| Formula | Symmetry | Case | Method | Result |
|---|---|---|---|---|
| monoclinic NiO₃Sr | No. 12 | - | r²SCAN+U+rVV10 | bulk elastic modulus 130 GPa |
| CuCrSe2 | R3m | - | r²SCAN+rVV10 | shear modulus 37 GPa; Young's modulus E 97 GPa |
| VCrAlGe | F-43m | - | DFT (r2SCAN) | net magnetization 0.05 μB/atom |
| (110)-oriented tetragonal Ba₄BiNSe surface | No. 107 | - | DFT (r2SCAN) | surface formation energy 0.41 J m-2 |
| V3B8 | Fmmm | spin-orbit: if heavy | anisotropic Eliashberg theory in r²SCAN | anisotropic Eliashberg T_c (r2SCAN, with any spin-orbit correction) 0.5 K |
| orthorhombic FN₂Nb₂O | No. 65 | - | DFT (r2SCAN) | bulk elastic modulus 254 GPa |
| stannite Cu2CdGeSe4 | I-42m | - | DFT (r2SCAN) | BTE-calculated LTC along the a axis at 300 K using r2SCAN 4.31 W/(m·K); lattice thermal cond. κ_latt ∥ b (T = 300 K, r2SCAN, Boltzmann eq.) 4.31 W/(m·K); r2SCAN BTE lattice thermal conductivity along c at 300 K 3.85 W/(m·K); phonon mean free path at 50% cumulative lattice thermal conductivity at 300 K (BTE, r2SCAN) 129.9 nm; direction-averaged phonon thermal conductivity of the isotopically pure crystal at 300 K from the Boltzmann transport equation with r2SCAN 4.19 W/(m·K); four-phonon contribution to the total scattering rate of heat-carrying phonons at 300 K (r2SCAN) 18 % |
| LiCr(CO3)2 | R-3 | temperature: 300 | Boltzmann equation in r²SCAN+U | r2SCAN+U BTE mode-averaged phonon linewidth normalized by frequency at 300 K 2.17 %; relative contribution of phonon coherences to the lattice thermal conductivity at 300 K (BTE, r2SCAN+U) 2.78 % |